DFT results

With PBEsol, we obtain for a neutral carbon vacancy defect (site 3 of 3) in Ti3Mo2Al2C3 [R3m] (40-site supercell) an electronic density of states near the Fermi level (within about 0.4 eV) of 0.507 states/eV per atom.

Calculations on neutral interstitial hydrogen in NiCu15 [P-6m2] (Cu-rich limit, 48-atom supercell) with r²SCAN yield an E_f of 0.17 eV.

Calculations on Cu2HgSnTe4 [Fmm2] with PBEsol yield a cell length a of 8.761 angstrom, a length of lattice vector b of 8.786 angstrom, a unit-cell edge length c of 12.25 angstrom, a ρ of 6.738 g/cm3, an average distance from each atom to its closest neighbor of 2.616 angstrom and a mean interatomic distance between copper and its 4 nearest neighbouring atoms of 2.552 angstrom. When Cu2HgSnTe4 (stannite, I-42m) is measured, the density is 6.76 g/cm³ (300 K, X-ray).

Calculations on neutral interstitial arsenic in Th3P4-type Pa3As4 (As-rich limit, 28-atom supercell) with HSE06 (remark: doubtful: it includes the strain energy of another functional's geometry) yield an E_f of 2.12 eV.

With PBEsol, we obtain for a substitutional tungsten impurity at the niobium site in TiNbGe [I4/mmm] (on 1 of 10 sublattice sites) an electronic density of states near the Fermi level (within about 0.4 eV) of 0.563 states/eV per atom.

Calculations on Nb2TiMoC4 [I-4m2] with PET-MAD-S 1.6 (machine-learned potential) yield a Voigt–Reuss–Hill shear modulus of 150.2 GPa, an E_Hill of 379.3 GPa, an elastic stiffness c11 of 580.2 GPa, an elastic stiffness c12 of 108.0 GPa, an elastic stiffness c13 of 108.0 GPa and an elastic stiffness c33 of 587.0 GPa.

Calculations on PbSn3Se4 [Cmmm] with PBEsol yield a Voigt–Reuss–Hill shear modulus of 30.64 GPa, an E_Hill of 77.62 GPa, a Poisson's ratio νH in the Hill approximation of 0.267, a polycrystalline P-wave velocity of 3.761 km/s, a polycrystalline shear wave velocity of 2.121 km/s and a ΘD (elastic) of 234.8 K.

With r²SCAN, we obtain for a film with its surfaces parallel to the (100) planes of AgIn (film thickness ~13 Å, plane indexed on the ordered lattice, Bi replacing the outermost In atoms) an electronic density of states near the Fermi level (within about 0.2 eV) of 0.305 states/eV per atom.

With EV93, we obtain for a neutral platinum vacancy defect in a sheet of MnPt3O8 (36-site supercell) (remark: not the ground state) a cell spin magnetic moment of 7 μB and a largest on-site spin moment of 2.901 μB.

With PBEsol, we obtain for a (1 1 0)-oriented surface of Pd2B [Pnnm] (t_film = 3.5 Å) a surface formation energy of 1.59 J m-2.

With PET-OMat-S (machine-learned potential), we obtain for a substitutional iridium impurity at the ruthenium site in La5Ru3Al2 [I2_13] (on 1 of 12 sublattice sites) a ΔE_sub of -1.02 eV.

Calculations on a neutral Zr vacancy in ScAgZrS4 [Imma] (28-atom cell) with r²SCAN yield an average outward movement of the atoms coordinating the defect site of 0.061 angstrom and a largest host-atom relaxation distance of 0.187 angstrom.